First-principles data

Sn(OH)2F–OSn(OH)3 + H3O⁺(aq) (Sn–O acid hydrolysis, SnO2 cluster model), 3 additional explicit water molecules, 1 M etchant, hydrolysis by ωB97M-V/C-PCM//B3LYP-D4 (remark: this method missed its lab check; the metal has fewer neighbors than in many solids, so may react far more easily than its film; the metal may hold too few waters; ωB97M-V's barriers on metals are below measured ones; forms with a further bridge, which can be much lower, were left out) => Gibbs energy barrier at 25 °C (largest rise from the reactants or any minimum reached first) 49.4 kJ/mol, log10 of the Eyring rate per bond in s⁻¹ (25 °C, 1 mol/L of etchant) 4.1